AgNi8In3 (space group R3m), (10-10) in-plane biaxial strain of +1.5% by DFT (PBEsol) → density of states within about 0.4 eV of the Fermi level 1.112 states/eV per atom, energy relative to the unstrained cell 3.503 meV/atom, mean in-plane stress, positive in tension 2.835 GPa